First-principles data

SrRh₂Si (Pmmn, orthorhombic) by r2SCAN -> ΔHf -0.69 eV atom⁻¹
ScHfMo₄ (F4̄3m, cubic) by r2SCAN -> ΔHf -0.07 eV atom⁻¹